First-principles data

When monoclinic GaInO3 (#8) is calculated with GGA-PBEsol, the electron effective mass m* is 0.18 m_0.

We ran rigid-ion Morse (force field) on TiSiO4 (C2) (remark: without LO-TO splitting) and found that its highest Γ-point phonon frequency is 1064 cm-1.

When rhombohedral AgAlTe2 (#166) (using the AuAlTe2 cell parameters) is calculated with PET-MAD-S 1.6 (machine-learned potential), the lowest zone-center optical phonon frequency (negative if imaginary) is 66.73 cm-1.

We ran PBE+D3(BJ) on brucite-type H2CdO2 and found that its polycrystalline shear modulus in the Voigt-Reuss-Hill approximation is 23.78 GPa, its VRH Young's modulus is 61.37 GPa, its c11 is 109.8 GPa, its c12 is 52.97 GPa and its c13 is 23.60 GPa.

We ran AM05 on monoclinic Cu3In2AlO6 (#12) (at 6 gigapascals) and found that its volume is 12.1 A^3/atom.

When PbGeSi4N8 (Pm) is calculated with GGA-PBE, the theoretical VBM–CBM gap is 1.43 eV.

We ran MACE-MPA-0 (machine-learned potential) on Ga5AsSb4 (Imm2) (+0.75% uniaxial strain along [100]) and found that its volume is 28.7 A^3/atom.

When bcc Sn is calculated with r²SCAN (remark: doubtful: it includes the strain energy of another functional's geometry), the ΔE (vs. Pm-3m phase) is 112.8 meV/atom.